Within optB88-vdW//rev-vdW-DF2, the reaction SiIN(C(CH3)(NCH3))(CH3)* → SiN(C(CH3)(NCH3))(CH3)* + I* on Ni/Si-terminated NiSi(010) (axes b < a < c) (remark: the same calculation in rev-vdW-DF2 missed its lab check) is found to have an activation energy from the adsorbed reactant of 0.10 eV. CH₃OH(ads) → CH₃(ads) + OH(ads) on Cl-covered Rh(211), initial Cl coverage 5.6 atoms nm⁻² (in-plane cell area 1.07 nm²) was studied in RPBE//rev-vdW-DF2, where its activation energy from the adsorbed reactant equals 2.17 eV, its activation barrier for the back reaction starting from separately adsorbed products equals 1.76 eV, its apparent activation energy relative to the gas-phase reactant equals 2.21 eV and its ΔΔE_TS (covered − clean, each vs. gas phase) equals 0.82 eV. Within r²SCAN+rVV10//rev-vdW-DF2, the reaction H2O* → OH* + H* on Ru(10-15) precovered with 1.2 dmpd per nm² (1.69 nm² cell, dmpd: 2,4-dimethylpentadienyl) (remark: the same calculation in rev-vdW-DF2 missed its lab check on clean surfaces' barriers) is found to have an activation energy from the adsorbed reactant of 0.62 eV and an activation barrier for the back reaction starting from separately adsorbed products of 1.44 eV. Within RPBE//rev-vdW-DF2, the reaction AlH2(N(CH3)2)* → AlH2* + N(CH3)2* on Al/Ru-terminated RuAl(110) is found to have an activation energy from the adsorbed reactant of 1.63 eV and an apparent activation energy relative to the gas-phase reactant of -1.53 eV. Within r²SCAN+rVV10//rev-vdW-DF2, the reaction Co(iPr-dad)2* → Co(iPr-dad)* + iPr-dad* on Co/Si-terminated CoSi(100) precovered with 15.4 Si per nm² (1.56 nm² cell, iPr-dad: 1,4-diisopropyl-1,4-diazabutadiene) (remark: the same calculation in rev-vdW-DF2 missed its lab check on clean surfaces' barriers; the surface itself rearranges; an adsorbed state may be short-lived; the barrier may be far too high, as the path may not begin at the reactant's lowest pose; the energy of spin polarization is rev-vdW-DF2's; the layer is metastable; only an estimate, as no saddle converged; the slab's lower magnetic state isn't used) is found to have an activation energy from the adsorbed reactant of 0.39 eV. the splitting of surface-bound Rh(CH₂CHCH₂)(CO)₂ into surface-bound Rh(CH₂CHCH)(CO)₂ and H on the Al/Rh-terminated (110) face of RhAl already carrying 15.8 adsorbed aluminum atoms per square nanometer (in-plane cell area 1.01 nm²) was studied in RPBE//rev-vdW-DF2 (remark: the surface itself rearranges), where its activation energy from the adsorbed reactant equals 1.94 eV and its apparent activation energy relative to the gas-phase reactant equals 1.46 eV. the reaction Ti(NH2)Cp2* → TiCp2(NH)* + H* on N/Ti-terminated TiN(100) was studied in optB88-vdW//rev-vdW-DF2 (remark: the same calculation in rev-vdW-DF2 missed its lab check), where its activation energy from the adsorbed reactant equals 1.03 eV. Within rev-vdW-DF2, the reaction Si2H6* → SiH3SiH2* + H* on Ir(211) precovered with 1.6 hfac per nm² (1.82 nm² cell, hfac: hexafluoroacetylacetonate) (remark: this method missed its lab check on clean surfaces' barriers; it may split as it lands) is found to have an activation energy from the adsorbed reactant of 0.18 eV.